formula & symmetry & case & theory & result \\
\hline
Ge1 Ti1 & Pnma, No. 62 & - & PBEsol+DMFT & largest persistent d-electron local moment in the paramagnet 0.060 Bohr magnetons; largest unscreened (instantaneous) d-shell local moment 1.642 Bohr magnetons; QP mass enhancement 1.162 \\
Cr3 Ge2 Mo3 & R32, No. 155 & superlattice with a 1 + 1 repeat & HSE06 & N(E) within ~0.4 eV of EF 0.464 states/eV per atom \\